DFT results

compound  symmetry  case  functional  remark  result
In4AsP3  Amm2  v_P center, 4d site at (0, 0.25, 0.62), at the chemical potential limit giving the lowest defect formation energy  r²SCAN+rVV10 with HSE06 band edges  further charges may be stable  E_form at the VBM (q = +3) 1.39 eV; E_form at the VBM (q = +2) 1.53 eV; E_form at the VBM (q = +1) 1.20 eV; E_form at the VBM (q = 0) 2.07 eV; E_form at the VBM (q = -1) 2.75 eV; E_form at the VBM (q = -2) 4.34 eV
SrGa2As2  P2/m  P on As's site, site 2n at 0.24 0.5 0.02, in the growth that favours it most  r²SCAN with HSE06 band edges  -  E_form at the VBM (q = 0) 0.01 eV
InGaO3  R-3  v_O center, under the most favorable growth conditions for the defect  r²SCAN with HSE06 band edges  -  E_form at the VBM (q = +2) -4.17 eV; E_form at the VBM (q = 0) 1.35 eV
C4H5AgN2  P21/c  O on N's site, site 4e at 0.34 0.75 0.36, in equilibrium with the phases into which the crystal would decompose  r²SCAN+rVV10 with HSE06 band edges  further charges may be stable  E_form at the VBM (q = +1) 1.12 eV; E_form at the VBM (q = 0) 3.65 eV; E_form at the VBM (q = -1) 6.01 eV
SnS2  R-3m  Nb on Sn's site, site 6c at 0 0 0.44, in the growth that favours it most  r²SCAN+rVV10 with HSE06 band edges  -  E_form at the VBM (q = +1) -0.22 eV; E_form at the VBM (q = 0) 1.01 eV; E_form at the VBM (q = -1) 3.07 eV
Cu2CdGeSe3S  Cm  Ge vacancy, in the growth that favours it most  r²SCAN with HSE06 band edges  -  E_form at the VBM (q = +2) 2.55 eV; E_form at the VBM (q = +1) 3.00 eV; E_form at the VBM (q = -2) 4.97 eV; E_form at the VBM (q = -3) 6.30 eV; E_form at the VBM (q = -4) 7.43 eV
MgSiAsP  Cc  v_As center, under the most favorable growth conditions for the defect  r²SCAN with HSE06 band edges  -  E_form at the VBM (q = +3) 1.59 eV; E_form at the VBM (q = +2) 1.75 eV; E_form at the VBM (q = +1) 1.98 eV; E_form at the VBM (q = 0) 2.85 eV; E_form at the VBM (q = -1) 4.06 eV
Pb4Zr3TiO12 (PZT 75/25)  P1  F_O center, Wyckoff site 1a, (x, y, z) = (0.5, 0.91, 0.01), atomic chemical potentials minimizing the defect formation energy  r²SCAN with HSE06 band edges  further charges may be stable  E_form at the VBM (q = +1) -2.13 eV